Simulation summary

At the DFT-HSE06 level, In-site vanadium in bixbyite In2O3 (charge +1, spin 1/2, on the In site with 6 O at a mean 2.19 Å, about C2 symmetry, nucleus: V with 6 O at 1.88 to 2.19 Å, part of the defect and with the most spin) (remark: not checked against measurements) shows an eQV_zz/h (⁵¹V) of -5.30 MHz and a η_Q of 0.72.